Relaxed structures from a DFT study of acetic acid adsorbed on bare anatase TiO2(001)

They can include metastable forms and reference structures, such as a clean host or a free molecule. Learned potentials proposed many of the starting structures, and made any amorphous part.

A slab (C2H4O74Ti36), relaxed in r2SCAN+rVV10 with the first 54 atoms held:
116
Lattice="11.3252 0 0 0 11.3252 0 0 0 29" pbc="T T F"
O 3.769 2.027 5
O 7.544 2.027 5
O 11.319 2.027 5
O 3.769 5.802 5
O 7.544 5.802 5
O 11.319 5.802 5
O 3.769 9.577 5
O 7.544 9.577 5
O 11.319 9.577 5
Ti 3.769 3.681 5.552
Ti 7.544 3.681 5.552
Ti 11.319 3.681 5.552
Ti 3.769 7.456 5.552
Ti 7.544 7.456 5.552
Ti 11.319 7.456 5.552
Ti 3.769 11.231 5.552
Ti 7.544 11.231 5.552
Ti 11.319 11.231 5.552
O 1.882 0.134 5.915
O 5.657 0.134 5.915
O 9.432 0.134 5.915
O 1.882 3.909 5.915
O 5.657 3.909 5.915
O 9.432 3.909 5.915
O 1.882 7.684 5.915
O 5.657 7.684 5.915
O 9.432 7.684 5.915
O 3.769 3.637 7.476
O 7.544 3.637 7.476
O 11.319 3.637 7.476
O 3.769 7.412 7.476
O 7.544 7.412 7.476
O 11.319 7.412 7.476
O 3.769 11.187 7.476
O 7.544 11.187 7.476
O 11.319 11.187 7.476
Ti 1.881 3.761 7.87
Ti 5.657 3.761 7.87
Ti 9.432 3.761 7.87
Ti 1.881 7.536 7.87
Ti 5.657 7.536 7.87
Ti 9.432 7.536 7.87
Ti 1.881 11.311 7.87
Ti 5.657 11.311 7.87
Ti 9.432 11.311 7.87
O 1.881 1.839 8.29
O 5.657 1.839 8.29
O 9.432 1.839 8.29
O 1.881 5.614 8.29
O 5.657 5.614 8.29
O 9.432 5.614 8.29
O 1.881 9.389 8.29
O 5.657 9.389 8.29
O 9.432 9.389 8.29
O 5.66 7.507 9.85
O 1.891 3.726 9.859
O 5.711 3.73 9.874
O 9.37 3.728 9.872
O 1.876 7.497 9.858
O 9.435 7.507 9.851
O 1.879 11.282 9.86
O 5.634 11.275 9.854
O 9.457 11.276 9.853
Ti 1.88 1.879 10.288
Ti 5.696 1.862 10.285
Ti 9.392 1.861 10.287
Ti 1.879 5.646 10.281
Ti 5.694 5.638 10.283
Ti 9.401 5.636 10.283
Ti 1.878 9.426 10.267
Ti 5.64 9.411 10.253
Ti 9.453 9.412 10.255
O 7.546 9.372 10.644
O 7.541 1.701 10.691
O 3.779 1.762 10.679
O 11.311 1.778 10.682
O 3.779 5.537 10.673
O 11.312 5.511 10.672
O 7.546 5.661 10.709
O 0.003 9.299 10.661
O 3.76 9.294 10.656
O 9.397 1.919 12.246
O 1.887 2.002 12.249
O 1.88 5.762 12.24
O 5.673 5.837 12.236
O 9.424 5.835 12.233
O 5.651 9.507 12.206
O 9.437 9.518 12.207
O 1.883 9.552 12.226
O 5.686 1.932 12.251
Ti 7.546 9.463 12.547
Ti 3.779 1.745 12.585
Ti 11.305 1.769 12.593
Ti 3.777 5.595 12.58
Ti 11.307 5.552 12.587
Ti 0.002 9.329 12.592
Ti 3.762 9.322 12.58
Ti 7.544 1.56 12.731
Ti 7.548 6.056 12.701
O 3.772 0.08 13.112
O 11.321 0.106 13.132
O 3.844 3.919 13.134
O 11.279 3.889 13.121
O 0.006 7.679 13.144
O 3.756 7.66 13.134
O 7.548 7.778 13.276
O 7.54 11.176 13.267
O 7.529 4.897 14.046
O 7.51 2.626 14.17
H 5.296 3.83 14.275
C 7.161 3.798 14.851
O 5.809 3.829 15.11
H 8.988 3.848 15.95
C 7.92 3.866 16.156
H 7.659 4.786 16.676
H 7.649 3.009 16.77

A slab (C2H4O74Ti36), relaxed in r2SCAN+rVV10 with the first 54 atoms held:
116
Lattice="11.3252 0 0 0 11.3252 0 0 0 29" pbc="T T F"
O 3.769 2.027 5
O 7.544 2.027 5
O 11.319 2.027 5
O 3.769 5.802 5
O 7.544 5.802 5
O 11.319 5.802 5
O 3.769 9.577 5
O 7.544 9.577 5
O 11.319 9.577 5
Ti 3.769 3.681 5.552
Ti 7.544 3.681 5.552
Ti 11.319 3.681 5.552
Ti 3.769 7.456 5.552
Ti 7.544 7.456 5.552
Ti 11.319 7.456 5.552
Ti 3.769 11.231 5.552
Ti 7.544 11.231 5.552
Ti 11.319 11.231 5.552
O 1.882 0.134 5.915
O 5.657 0.134 5.915
O 9.432 0.134 5.915
O 1.882 3.909 5.915
O 5.657 3.909 5.915
O 9.432 3.909 5.915
O 1.882 7.684 5.915
O 5.657 7.684 5.915
O 9.432 7.684 5.915
O 3.769 3.637 7.476
O 7.544 3.637 7.476
O 11.319 3.637 7.476
O 3.769 7.412 7.476
O 7.544 7.412 7.476
O 11.319 7.412 7.476
O 3.769 11.187 7.476
O 7.544 11.187 7.476
O 11.319 11.187 7.476
Ti 1.881 3.761 7.87
Ti 5.657 3.761 7.87
Ti 9.432 3.761 7.87
Ti 1.881 7.536 7.87
Ti 5.657 7.536 7.87
Ti 9.432 7.536 7.87
Ti 1.881 11.311 7.87
Ti 5.657 11.311 7.87
Ti 9.432 11.311 7.87
O 1.881 1.839 8.29
O 5.657 1.839 8.29
O 9.432 1.839 8.29
O 1.881 5.614 8.29
O 5.657 5.614 8.29
O 9.432 5.614 8.29
O 1.881 9.389 8.29
O 5.657 9.389 8.29
O 9.432 9.389 8.29
O 9.42 7.51 9.848
O 1.907 11.275 9.849
O 1.835 3.72 9.873
O 5.646 3.72 9.856
O 9.483 3.72 9.871
O 1.878 7.507 9.85
O 5.656 7.497 9.862
O 5.675 11.286 9.859
O 9.407 11.281 9.851
Ti 1.862 1.863 10.27
Ti 5.676 1.878 10.282
Ti 9.476 1.871 10.277
Ti 1.804 5.639 10.298
Ti 5.652 5.643 10.286
Ti 9.473 5.644 10.297
Ti 1.89 9.405 10.252
Ti 5.664 9.423 10.265
Ti 9.413 9.411 10.255
O 11.316 9.331 10.639
O 0.005 1.663 10.694
O 3.77 1.754 10.671
O 7.576 1.787 10.7
O 3.754 5.513 10.685
O 7.532 5.493 10.674
O 11.306 5.599 10.683
O 3.78 9.293 10.653
O 7.533 9.296 10.662
O 1.855 1.976 12.244
O 5.659 2.041 12.246
O 1.869 5.9 12.228
O 9.4 5.926 12.209
O 1.893 9.564 12.198
O 5.652 9.601 12.225
O 9.42 9.59 12.199
O 9.513 2.008 12.281
O 5.642 5.769 12.253
Ti 11.315 9.488 12.55
Ti 3.777 1.77 12.571
Ti 7.574 1.835 12.607
Ti 3.731 5.623 12.569
Ti 7.552 5.577 12.581
Ti 3.774 9.341 12.566
Ti 7.536 9.372 12.593
Ti 0.013 1.58 12.683
Ti 11.288 6.141 12.786
O 3.766 0.119 13.124
O 7.591 3.912 13.134
O 3.782 7.674 13.113
O 7.517 7.733 13.15
O 7.558 0.181 13.16
O 3.625 3.921 13.188
O 0.008 11.26 13.245
O 11.307 7.94 13.385
O 11.253 5.152 14.096
H 2.489 3.691 14.222
O 0.216 2.515 14.36
O 1.974 3.706 15.118
C 0.747 3.319 15.174
H 10.288 3.677 16.242
C 0.03 3.633 16.437
H 0.388 4.57 16.85
H 0.229 2.824 17.145

A slab (C2H4O74Ti36), relaxed in r2SCAN+rVV10 with the first 54 atoms held:
116
Lattice="11.3252 0 0 0 11.3252 0 0 0 29" pbc="T T F"
O 3.769 2.027 5
O 7.544 2.027 5
O 11.319 2.027 5
O 3.769 5.802 5
O 7.544 5.802 5
O 11.319 5.802 5
O 3.769 9.577 5
O 7.544 9.577 5
O 11.319 9.577 5
Ti 3.769 3.681 5.552
Ti 7.544 3.681 5.552
Ti 11.319 3.681 5.552
Ti 3.769 7.456 5.552
Ti 7.544 7.456 5.552
Ti 11.319 7.456 5.552
Ti 3.769 11.231 5.552
Ti 7.544 11.231 5.552
Ti 11.319 11.231 5.552
O 1.882 0.134 5.915
O 5.657 0.134 5.915
O 9.432 0.134 5.915
O 1.882 3.909 5.915
O 5.657 3.909 5.915
O 9.432 3.909 5.915
O 1.882 7.684 5.915
O 5.657 7.684 5.915
O 9.432 7.684 5.915
O 3.769 3.637 7.476
O 7.544 3.637 7.476
O 11.319 3.637 7.476
O 3.769 7.412 7.476
O 7.544 7.412 7.476
O 11.319 7.412 7.476
O 3.769 11.187 7.476
O 7.544 11.187 7.476
O 11.319 11.187 7.476
Ti 1.881 3.761 7.87
Ti 5.657 3.761 7.87
Ti 9.432 3.761 7.87
Ti 1.881 7.536 7.87
Ti 5.657 7.536 7.87
Ti 9.432 7.536 7.87
Ti 1.881 11.311 7.87
Ti 5.657 11.311 7.87
Ti 9.432 11.311 7.87
O 1.881 1.839 8.29
O 5.657 1.839 8.29
O 9.432 1.839 8.29
O 1.881 5.614 8.29
O 5.657 5.614 8.29
O 9.432 5.614 8.29
O 1.881 9.389 8.29
O 5.657 9.389 8.29
O 9.432 9.389 8.29
O 5.625 3.726 9.848
O 9.448 3.732 9.843
O 9.364 7.495 9.85
O 1.889 3.733 9.852
O 1.933 7.508 9.853
O 5.663 7.514 9.869
O 1.804 11.269 9.873
O 5.662 11.27 9.87
O 9.495 11.276 9.874
Ti 1.915 5.641 10.243
Ti 9.395 5.622 10.24
Ti 1.849 1.865 10.283
Ti 5.661 1.872 10.283
Ti 9.461 1.855 10.287
Ti 5.647 5.65 10.261
Ti 1.841 9.421 10.29
Ti 5.702 9.432 10.335
Ti 9.407 9.403 10.267
O 11.318 5.597 10.612
O 3.751 1.719 10.667
O 7.554 1.791 10.652
O 0.002 1.878 10.711
O 3.775 5.531 10.659
O 7.526 5.482 10.65
O 11.323 9.182 10.681
O 3.747 9.346 10.742
O 7.553 9.358 10.734
O 1.873 2.058 12.235
O 5.634 2.063 12.215
O 9.462 2.094 12.224
O 9.427 5.719 12.19
O 1.879 5.763 12.193
O 5.649 5.773 12.222
O 9.474 9.45 12.184
O 5.69 9.51 12.316
O 1.777 9.556 12.335
Ti 11.317 5.668 12.495
Ti 3.76 1.791 12.577
Ti 7.548 1.891 12.589
Ti 7.529 5.545 12.576
Ti 3.77 5.576 12.595
Ti 3.777 9.348 12.62
Ti 0 2.311 12.699
Ti 11.299 9.053 12.656
Ti 7.619 9.254 12.77
O 3.751 0.127 13.127
O 7.557 0.277 13.136
O 7.551 7.544 13.082
O 3.756 3.933 13.155
O 7.532 3.92 13.216
O 11.309 7.401 13.226
O 3.737 7.675 13.152
O 0.011 4.028 13.265
O 0.024 1.311 14.181
H 0.068 0.35 14.308
O 10.76 9.942 14.358
O 8.546 9.566 14.595
C 9.638 10 15.005
H 9.84 0.409 16.168
C 9.704 10.663 16.343
H 10.574 10.311 16.896
H 8.787 10.498 16.899

A slab (C2H4O74Ti36), relaxed in r2SCAN+rVV10 with the first 54 atoms held:
116
Lattice="11.3252 0 0 0 11.3252 0 0 0 29" pbc="T T F"
O 3.769 2.027 5
O 7.544 2.027 5
O 11.319 2.027 5
O 3.769 5.802 5
O 7.544 5.802 5
O 11.319 5.802 5
O 3.769 9.577 5
O 7.544 9.577 5
O 11.319 9.577 5
Ti 3.769 3.681 5.552
Ti 7.544 3.681 5.552
Ti 11.319 3.681 5.552
Ti 3.769 7.456 5.552
Ti 7.544 7.456 5.552
Ti 11.319 7.456 5.552
Ti 3.769 11.231 5.552
Ti 7.544 11.231 5.552
Ti 11.319 11.231 5.552
O 1.882 0.134 5.915
O 5.657 0.134 5.915
O 9.432 0.134 5.915
O 1.882 3.909 5.915
O 5.657 3.909 5.915
O 9.432 3.909 5.915
O 1.882 7.684 5.915
O 5.657 7.684 5.915
O 9.432 7.684 5.915
O 3.769 3.637 7.476
O 7.544 3.637 7.476
O 11.319 3.637 7.476
O 3.769 7.412 7.476
O 7.544 7.412 7.476
O 11.319 7.412 7.476
O 3.769 11.187 7.476
O 7.544 11.187 7.476
O 11.319 11.187 7.476
Ti 1.881 3.761 7.87
Ti 5.657 3.761 7.87
Ti 9.432 3.761 7.87
Ti 1.881 7.536 7.87
Ti 5.657 7.536 7.87
Ti 9.432 7.536 7.87
Ti 1.881 11.311 7.87
Ti 5.657 11.311 7.87
Ti 9.432 11.311 7.87
O 1.881 1.839 8.29
O 5.657 1.839 8.29
O 9.432 1.839 8.29
O 1.881 5.614 8.29
O 5.657 5.614 8.29
O 9.432 5.614 8.29
O 1.881 9.389 8.29
O 5.657 9.389 8.29
O 9.432 9.389 8.29
O 1.889 7.522 9.802
O 1.892 11.271 9.849
O 1.862 3.722 9.881
O 5.628 3.712 9.877
O 9.482 3.713 9.875
O 5.656 7.497 9.858
O 9.424 7.499 9.859
O 5.68 11.288 9.861
O 9.403 11.29 9.858
Ti 1.896 9.395 10.232
Ti 5.673 9.409 10.249
Ti 9.401 9.411 10.243
Ti 1.887 1.856 10.264
Ti 5.615 1.872 10.313
Ti 9.478 1.867 10.312
Ti 1.896 5.647 10.275
Ti 5.601 5.633 10.317
Ti 9.463 5.628 10.293
O 3.778 9.294 10.638
O 7.542 9.296 10.648
O 11.312 9.318 10.623
O 3.768 1.71 10.719
O 11.324 1.69 10.723
O 3.752 5.547 10.698
O 7.552 5.495 10.689
O 11.322 5.603 10.686
O 7.551 1.802 10.765
O 1.854 6.275 12.093
O 1.884 1.904 12.192
O 5.659 5.85 12.249
O 1.878 9.503 12.184
O 5.666 9.572 12.195
O 9.424 9.59 12.186
O 5.571 1.994 12.349
O 9.459 5.821 12.265
O 9.53 2.004 12.354
Ti 11.311 9.454 12.512
Ti 7.546 1.827 12.641
Ti 7.539 5.573 12.579
Ti 0.018 6.148 12.621
Ti 3.78 9.421 12.554
Ti 7.543 9.372 12.589
Ti 0.043 1.563 12.724
Ti 3.728 1.559 12.729
Ti 3.725 6.091 12.713
O 7.545 3.901 13.124
O 7.56 7.732 13.14
O 7.549 0.156 13.167
O 0.003 11.219 13.195
O 3.765 11.218 13.192
O 11.242 7.853 13.316
O 3.814 7.883 13.402
O 3.357 4.927 13.835
O 0.449 4.917 13.857
H 1.427 4.86 13.976
O 0.764 2.194 14.463
O 3.017 2.169 14.466
C 1.894 2.47 14.975
H 2.511 4.102 16.131
C 1.922 3.194 16.277
H 0.919 3.432 16.615
H 2.446 2.582 17.012

A slab (C2H4O74Ti36), relaxed in r2SCAN+rVV10 with the first 54 atoms held:
116
Lattice="11.3252 0 0 0 11.3252 0 0 0 29" pbc="T T F"
O 3.769 2.027 5
O 7.544 2.027 5
O 11.319 2.027 5
O 3.769 5.802 5
O 7.544 5.802 5
O 11.319 5.802 5
O 3.769 9.577 5
O 7.544 9.577 5
O 11.319 9.577 5
Ti 3.769 3.681 5.552
Ti 7.544 3.681 5.552
Ti 11.319 3.681 5.552
Ti 3.769 7.456 5.552
Ti 7.544 7.456 5.552
Ti 11.319 7.456 5.552
Ti 3.769 11.231 5.552
Ti 7.544 11.231 5.552
Ti 11.319 11.231 5.552
O 1.882 0.134 5.915
O 5.657 0.134 5.915
O 9.432 0.134 5.915
O 1.882 3.909 5.915
O 5.657 3.909 5.915
O 9.432 3.909 5.915
O 1.882 7.684 5.915
O 5.657 7.684 5.915
O 9.432 7.684 5.915
O 3.769 3.637 7.476
O 7.544 3.637 7.476
O 11.319 3.637 7.476
O 3.769 7.412 7.476
O 7.544 7.412 7.476
O 11.319 7.412 7.476
O 3.769 11.187 7.476
O 7.544 11.187 7.476
O 11.319 11.187 7.476
Ti 1.881 3.761 7.87
Ti 5.657 3.761 7.87
Ti 9.432 3.761 7.87
Ti 1.881 7.536 7.87
Ti 5.657 7.536 7.87
Ti 9.432 7.536 7.87
Ti 1.881 11.311 7.87
Ti 5.657 11.311 7.87
Ti 9.432 11.311 7.87
O 1.881 1.839 8.29
O 5.657 1.839 8.29
O 9.432 1.839 8.29
O 1.881 5.614 8.29
O 5.657 5.614 8.29
O 9.432 5.614 8.29
O 1.881 9.389 8.29
O 5.657 9.389 8.29
O 9.432 9.389 8.29
O 1.899 7.507 9.843
O 9.4 7.501 9.848
O 1.815 11.271 9.85
O 1.945 3.726 9.874
O 5.579 3.719 9.873
O 9.438 3.72 9.87
O 5.664 7.508 9.852
O 5.708 11.283 9.853
O 9.438 11.289 9.869
Ti 1.846 9.398 10.24
Ti 5.69 9.416 10.243
Ti 1.857 1.853 10.267
Ti 5.616 1.871 10.289
Ti 9.478 1.882 10.335
Ti 1.911 5.63 10.287
Ti 5.624 5.641 10.283
Ti 9.437 5.647 10.283
Ti 9.422 9.425 10.262
O 3.768 9.372 10.612
O 3.773 1.632 10.682
O 0.003 1.807 10.734
O 7.522 1.796 10.742
O 7.526 5.494 10.667
O 0.004 5.566 10.652
O 3.777 5.653 10.711
O 7.55 9.306 10.659
O 11.302 9.257 10.65
O 1.924 1.901 12.185
O 5.648 5.835 12.235
O 9.409 5.839 12.215
O 1.912 5.872 12.223
O 1.877 9.494 12.19
O 5.654 9.539 12.193
O 9.424 9.548 12.222
O 5.552 2.006 12.335
O 9.466 1.96 12.316
Ti 3.767 9.444 12.495
Ti 7.552 1.798 12.621
Ti 7.536 5.566 12.577
Ti 11.324 5.668 12.589
Ti 11.304 9.32 12.575
Ti 7.545 9.352 12.595
Ti 3.749 1.503 12.657
Ti 3.775 6.087 12.699
Ti 0.068 1.702 12.77
O 7.526 3.902 13.126
O 0.008 4.056 13.139
O 0.001 11.318 13.082
O 7.512 0.126 13.153
O 7.531 7.709 13.155
O 11.307 7.695 13.216
O 3.759 11.177 13.226
O 3.787 7.804 13.266
O 3.799 5.086 14.18
H 3.836 4.125 14.307
O 3.208 2.393 14.359
O 0.994 2.013 14.595
C 2.085 2.453 15.004
H 2.23 4.202 16.151
C 2.144 3.128 16.336
H 3.034 2.819 16.881
H 1.241 2.931 16.905
